DFT results

We ran PBE+D3(BJ) on neutral Mo_V in trigonal MoVS₂Te₂ in P3m1, no. 156 (24-atom cell, chemical potentials of the pure elements) and found that its formation energy is 0.4 eV.